r²SCAN gives orthorhombic Lu$_{2}$O$_{5}$Zr(010) surface in Cmcm (slab thickness = 10.9 Å) a calculated lowest direct band-gap energy E$_{dir}$ of 3.497 eV.